First-principles data

## TiIn3 (I4/mmm)
HISS results
calculated VBM–CBM gap: 0.00 eV

## CaZrP2, slab cut parallel to the (11-20) plane, roughly 9 angstroms thick, using the ordered phase's crystallographic axes, outermost calcium atoms replaced by cadmium
r2SCAN meta-GGA results
E_vac − E_CBM: 4.67 eV

## Ag8Cu (0001) (R-3, rhombohedral), 6.9 Å thin film
r2SCAN+SOC results
remark: doubtful
vacuum work function: 4.45 eV

## Mg3Ag2Ga4Al2 (P-3m1, trigonal)
r2SCAN meta-GGA results
electronic DOS in a window of about ±0.4 eV centered on the Fermi energy: 0.249 states/eV per atom